Sr2AuAs (R-3m) / DFT (PBEsol) / elastic constant C44 29.28 GPa / Poisson's ratio (Hill average) 0.280 / longitudinal speed of sound in a polycrystal 2.880 km/s / transverse speed of sound in a polycrystal 1.591 km/s / elastic Debye temperature 168.5 K
Au2CsK2P2Rb (Pm), -2% biaxial strain in the (001) plane / r2SCAN+D3(BJ) / volume 29 Å³ per atom
BeCs4P2 (R-3m) / r2SCAN+D3(BJ)-ATM / lowest optical phonon at the zone centre (negative if imaginary) 37.49 cm⁻¹ / mean electronic relative permittivity 4.524 / long-wavelength refractive index (mean over directions) 2.127
CuSnY (P63mc) / OFR2 / formation energy -0.7 eV per atom